{"formula": "amorphous GaZnO_x (Ga/Zn = 5/1)", "case": "Ga atom (bonded to 4 O; 2.68 Å from the defect) at an O vacancy with two H 2.7 and 4.2 Å away (charge +2; as one H on metal and a hydroxyl; the missing O was bonded to 3 Ga; the metals nearest to the vacant site are Ga at 2.0 Å, Ga at 2.1 Å, Ga at 2.4 Å, Ga at 2.8 Å and Ga at 3.4 Å)", "xc": "LAK on r2SCAN geometries", "remark": "such values missed their lab check; a learned potential made the glass", "⁷¹Ga quadrupole coupling C_Q (eQV_zz/h) [MHz]": 16.1}
{"formula": "amorphous InGaO_x (In/Ga = 1/5)", "case": "Ga atom (bonded to 5 O; 3.24 Å from the defect) at interstitial H (charge -1; as H on metal; nearest metals Ga at 1.7 Å, Ga at 1.8 Å, Ga at 2.7 Å, Ga at 3.2 Å and Ga at 3.2 Å)", "xc": "HSE06 on r2SCAN geometries", "remark": "such values missed their lab check; a learned potential made the glass; usually not the lowest form at this charge", "⁷¹Ga quadrupole coupling C_Q (eQV_zz/h) [MHz]": 18.8}